## Li2O11Ta4 (10-14) surface (R-3c, #167), terminated by O (out of TaO2) over Li, TaO (out of TaO2) and O
r2SCAN results
surface energy γ: 1.09 J/m2